Compound & Space group & Theory & Result \\
\hline
CaAg$_{2}$Ga$_{6}$ & Immm & r2SCAN meta-GGA & first-neighbor distance r(Ga–Ga) 2.51 Å; minimum Ag–Ga interatomic distance 2.64 Å; minimum Ca–Ga interatomic distance 3.14 Å \\
La3Zn8Ga3 & C2/m & r2SCAN meta-GGA & ⟨V$_{Bader}$⟩(La) 22.3 Å^3; ⟨V$_{Bader}$⟩(Zn) 18.0 Å^3; ⟨V$_{Bader}$⟩(Ga) 21.0 Å^3 \\